First-principles data

Compound & Symmetry & System & Functional & Remark & Result \\
\hline
CoPdSi2 & P2_1, monoclinic & - & SevenNet-0 (machine-learned potential) & - & bulk modulus K 181 GPa \\
ZrMoN2 & P-3m1, trigonal & +2% biaxial strain in the (11-20) plane & optB86b-vdW & - & electronic density of states near the Fermi level (within about 0.2 eV) 0.322 states/eV per atom \\
Ag2InAlO4 & P1, triclinic & - & HSEsol & doubtful: it includes the strain energy of another functional's geometry & energy relative to the C2/m ordering -7.001 meV atom⁻¹ \\
HfZrN2 & P-6m2, hexagonal & -1% uniaxial strain along [0001] & GGA-PBEsol & - & volume per atom 11 Å^3/atom \\